Calculated properties

adlayer of iPr-amd on Co/Si-terminated CoSi2(110), 1.62 nm² cell, iPr-amd: N,N'-diisopropylacetamidinate
functional: r2SCAN+rVV10//rev-vdW-DF2
remark: not checked against measurements
average formation energy per adsorbate at a coverage of 0.6 nm⁻², relative to gas-phase CH4, NH3 and H2: 5.77 eV
average formation energy per adsorbate at a coverage of 1.2 nm⁻², relative to gas-phase CH4, NH3 and H2: 5.82 eV
average formation energy per adsorbate at a coverage of 1.9 nm⁻², relative to gas-phase CH4, NH3 and H2: 6.20 eV

adlayer of atomic Si on Ni/Si-terminated NiSi(010) (axes b < a < c), 1.16 nm² cell
functional: RPBE//rev-vdW-DF2
remark: not checked against measurements; at best metastable in rev-vdW-DF2
E_f per adsorbate at 15.6 nm⁻² (average, referenced to SiH4(g) and H2(g)): -0.03 eV
E_f per adsorbate at 17.3 nm⁻² (average, referenced to SiH4(g) and H2(g)): 0.11 eV